{"compound": "Si (elemental silicon)", "system": "substitutional antimony neighboring substitutional platinum (SbSi–PtSi), charge 0, spin 1/2, about Cs symmetry, nucleus: Pt with 3 Si at 2.30 to 2.33 Å and 1 Sb at 2.55 Å, part of the defect and with the most spin", "method": "r2SCAN on HSE06 geometries", "remark": "transition-metal guests' couplings missed their lab check; much of the isotropic part may be the PAW potential's error; the orbital term is left out, and may be large; in a test radical the isotropic part was over 25% off the all-electron value", "isotropic ¹⁹⁵Pt hyperfine coupling a [MHz]": -374}
{"compound": "wurtzite AlN", "space_group": "P63mc", "system": "Pt on Al's site, charge -1, spin 1, about Cs symmetry, nucleus: Pt with 4 N at 2.11 to 2.17 Å, part of the defect and with the most spin", "method": "PBEsol on HSE06 geometries", "remark": "transition-metal guests' couplings missed their lab check; much of the isotropic part may be the PAW potential's error; the orbital term is left out, and may be large", "isotropic ¹⁹⁵Pt hyperfine coupling a [MHz]": -428}